Computed values

Formula  Space group  System  Method  Result
LiMgSn₂Ta₃WO₁₆  P4̄2₁m  -  r2SCAN  Young's modulus E 217 GPa
Mn3AlB4  Pmmm  -  r2SCAN  largest atom-resolved magnetic moment 2.58 Bohr magnetons; volume magnetization μ0M 0.00 T; abs(P(EF)) 0.00 %; energy gain of the FM state over the most stable alternative spin configuration -167 meV per magnetic atom
Sb₄As₂Te₃  P3̄m1  -  r²SCAN+D4  ΔEf -0.04 eV atom⁻¹
Ra₃SnSi₃Se  C2/m  neutral Se vacancy  r²SCAN+rVV10  change in net spin moment caused by a single vacancy 0.00 Bohr magnetons
MgTiV₄O₉  P3̄  -  HSE06  volume 10.1 Å³/atom
Pr₂SeS₂  Pnma  temperature: 300, doping: 20  r2SCAN  conductivity effective mass at an electron concentration of 10²⁰ cm⁻³ and 300 K 0.53 m_e; complexity factor Nv*K* at an electron doping level of 10²⁰ cm⁻³ and T = 300 K 0.9; maximum n-type power factor at 300 K (τ = 10 fs) 2.9 μW/(cm K²); best-axis power factor S²σ at optimal electron doping at 300 K for a relaxation time of 10 fs 3.4 μW/(cm K²); peak σS² along the most favorable axis relative to σS² along the least favorable axis at equal n-type doping (300 K) 1.4; p-type conductivity mass at 300 K and a doping level of 10²⁰ cm⁻³ 1.07 m_e
LiAc3GeTe3  I4132  -  r²SCAN+rVV10  shear elastic modulus 25 GPa; Young's modulus E 62 GPa
Ba₂ZnO₃  Immm  -  r²SCAN+rVV10  ΔEf -2.40 eV atom⁻¹
Ga₂SiO₃  P4/n  -  r2SCAN  shear elastic modulus 19 GPa; Young's modulus E 48 GPa
RbZnAlF₆(101) surface  Imma  -  r²SCAN+rVV10  semilocal ionization energy 7.79 eV; electron affinity (semilocal DFT) 2.21 eV
Er₂OsPt  Fm3̄m  -  r2SCAN  volume 19.5 Å³/atom
NaInSe₂  R3̄m  -  HSE06  theoretical min. direct gap 2.12 eV; theoretical Eg^SOC 1.78 eV
BiHf₇Si₇BO₃₂(010) surface  Pmm2  -  HSE06, as a correction to r²SCAN+rVV10  ionization potential from the HSE06 hybrid functional 8.80 eV; EA (HSE06, most stable surface) 7.14 eV
Cu₄Mg₄NiO₉  Cm  -  HSE06  ΔEf -1.70 eV atom⁻¹
Zr₂AlN MAX phase  -  -  r²SCAN+rVV10  volume 16.3 Å³/atom
monoclinic PrNbO₄  -  -  r2SCAN  ρ_calc 6.03 g/cm³; E_hull (compound itself excluded from the hull) -96 meV/atom